First-principles data

compound  space group  system  functional  remark  energy of formation [eV]
Ga$_3$InPt$_4$Y$_2$  P$\bar{4}$m2  In$_{Pt}$ (q = 0) (site 2 of 3), 30-atom supercell, referenced to the pure elements  MS-PBEl  doubtful: it includes the strain energy of another functional's geometry  1.77
Ti$_4$N  Cmmm  Vac$_{Ti}$ (q = 0) (14-fold site), 30-atom supercell, Ti-rich conditions  HSE06  doubtful: it includes the strain energy of another functional's geometry  3.62
Rb2PdBr4Cl2  I4/mmm  neutral Cl vacancy, 36-atom cell, from the pure elements  LDA  doubtful: it includes the strain energy of another functional's geometry  1.56
Zn$_5$Au$_2$Ca  Immm  C$_{i}$ (q = 0), 24-atom supercell, referenced to the pure elements  HSE06  doubtful: it includes the strain energy of another functional's geometry  2.90
Ge$_7$S$_2$Te$_5$  Cm  Vac$_{Ge}$ (q = 0) (site 1 of 7), 56-atom supercell, referenced to the pure elements  r²SCAN+SOC  doubtful: it includes the strain energy of another functional's geometry  0.08
Ag$_3$HfS$_4$  P$\bar{4}$3m  Vac$_{Hf}$ (q = 0), 32-atom supercell, referenced to the pure elements  HSE06  doubtful: it includes the strain energy of another functional's geometry  9.26
IrPbCsH$_6$  P3m1  Vac$_{Pb}$ (q = 0), 72-atom supercell, referenced to the pure elements  LDA  doubtful: it includes the strain energy of another functional's geometry  1.88
MgIrRhAl  F-43m  neutral Ir-on-Rh antisite, 32-atom cell, from the pure elements  MACE-MPA-0 (machine-learned potential)  -  0.31
Ga$_9$NAs$_8$  P31m  Vac$_{Ga}$ (q = 0) (site 4 of 4), 36-atom supercell, referenced to the pure elements  r²SCAN  doubtful  3.24
Hf$_4$SSe$_3$Te$_4$  Pm  Vac$_{Hf}$ (q = 0) (site 1 of 4), 24-atom supercell, referenced to the pure elements  SG4  doubtful: it includes the strain energy of another functional's geometry  4.44
SnGe2Si3N8  Pm  neutral N vacancy (site 6 of 8), 28-atom cell, from the pure elements  LDA  doubtful: it includes the strain energy of another functional's geometry  3.83
Pb7SSe5Te  Cm  neutral Se vacancy (site 1 of 5), 42-atom cell, from the pure elements  LDA  doubtful: it includes the strain energy of another functional's geometry  2.49
Co$_8$NbTi$_3$  Cm  Vac$_{Ti}$ (q = 0) (next to 12 Co, 3 Nb and 1 Ti), 36-atom supercell, referenced to the pure elements  SevenNet-l3i5 (machine-learned potential)  -  2.70
RbEuS2O8  C2/c  neutral O vacancy (site 2 of 4), 48-atom cell, from the pure elements  SevenNet-0 (machine-learned potential)  -  2.18
Sn$_2$Ge$_5$Si  Pm  Vac$_{Ge}$ (q = 0) (site 5 of 5), 32-atom supercell, referenced to the pure elements  PET-OMAD-S (machine-learned potential)  -  1.89
Al$_4$Ga$_2$As$_3$Sb$_3$  Pm  Vac$_{As}$ (q = 0) (site 2 of 3), 24-atom supercell, referenced to the pure elements  r²SCAN+D3(BJ)-ATM  -  3.93